Simulation summary

At the PBE level, tetragonal lead metastannate (#127) shows a density ρ of 8.863 g/cm^3, an average nearest-neighbor distance of 2.202 Å, an a-axis lattice constant of 5.768 Å, a lattice constant c of 4.211 Å and an average nearest-neighbor distance at the 8-coordinate Pb site of 2.771 Å. In experiments on PbSnO3 (phase not stated), the density is 8.1 g/cm³.
According to SevenNet-l3i5 (machine-learned potential), orthorhombic bismuth scandium oxide (#62) (+1.5% uniaxial strain parallel to [100]) has a strain energy E_s of 1.570 meV per atom and a σ (uniaxial, tension positive) of 2.520 GPa.
According to PBEsol, InAlO2 (R-3m) has a volume of 11.6 Å³/atom.
According to PBEsol, Sc3Al2InN6 (C2/m) (on the lattice of Sc3Al2GaN6) (remark: without LO-TO splitting) has a highest Γ-point phonon frequency of 669 cm^-1.
At the PET-OMAD-S (machine-learned potential) level, rhombohedral ordered Cd0.2Zn0.8S (#160) shows an elastic stiffness c44 of 24.50 GPa, a ν_H of 0.320, a polycrystalline P-wave velocity of 5.012 km/s, a polycrystalline transverse sound velocity of 2.577 km/s and a Θ_D (elastic) of 315.2 K.
According to PBE, hexagonal silicon(IV) oxide (#182) (biaxially strained by +2.4% in the (0001) plane, cell otherwise fixed) has an average nearest-neighbor distance of 1.622 Å, a shortest O nearest-neighbour distance of 1.619 Å and a distance from O to its farthest first-shell neighbor of 1.624 Å.
According to LDA, orthorhombic copper silver sulfide (#63) (-1.2% (010) biaxial strain) (remark: doubtful: it relaxed to a cell whose proportions differ from the given one's by over 8%; without LO-TO splitting) has a highest Γ-point phonon frequency of 329 cm^-1.
At the r²SCAN level, monoclinic YIn2N3 (#15) (biaxially strained by -4.5% in the (001) plane, cell otherwise fixed) shows a strain energy E_s of 82.32 meV per atom and a mean in-plane stress (negative in compression) of -23.86 GPa.